Calculated properties

1. cubic NaOs<sub>2</sub>O<sub>6</sub> in Fm-3m: r²SCAN computed energy gap 0.0 eV
2. tetragonal Ca<sub>4</sub>EuO<sub>5</sub> in P4/nmm: r²SCAN computed energy gap 0.0 eV
3. tetragonal Th<sub>2</sub>SbTe in P4/mmm: r²SCAN computed energy gap 0.0 eV
4. CuZnGaSe3 in Cc: HSE06 computed energy gap 1.3 eV
5. layered LiCoO2 in R-3m: evGW0 computed energy gap 3.4 eV
6. Rb2Lu3SbS4 in R-3m: HSE06 computed energy gap 0.5 eV
7. hexagonal NaBeP in P-6m2: DD-r²SCANH computed energy gap 1.7 eV
8. Be2TiSe4 in I-42m: HSE06+D3 computed energy gap 2.6 eV
9. NaFe4S4 in Cm: HSE06 computed energy gap 1.2 eV
10. tetragonal Zr<sub>2</sub>TiAg in P4/mmm: optB86b-vdW computed energy gap 0.0 eV
11. monoclinic Ra<sub>2</sub>BiInO<sub>5</sub> in Cc: r²SCAN computed energy gap 1.0 eV
12. tetragonal NaLaAu<sub>4</sub>O<sub>8</sub> in I-4: HSE06 computed energy gap 3.2 eV
13. hexagonal Ti<sub>4</sub>GeSiC<sub>2</sub> in P-6m2: r²SCAN computed energy gap 0.0 eV
14. cubic Cs<sub>2</sub>BaCaCl<sub>6</sub> in Fm-3m: HSE06 computed energy gap 6.3 eV
15. KCuF4 in P-62m: r²SCAN computed energy gap 1.3 eV
16. tetragonal RbMn<sub>2</sub>AsS in I4mm: HSE06 computed energy gap 1.9 eV